{"compound": "KYLuF7", "space_group": "Amm2", "method": "PET-MAD-S 1.6+D3(BJ) (machine-learned potential)", "cell volume per atom [Å3/atom]": 16.3}
{"compound": "tetragonal HfPd6Zn", "space_group": "P4/mmm", "method": "r2SCAN+SOC", "cell volume per atom [Å3/atom]": 15.2}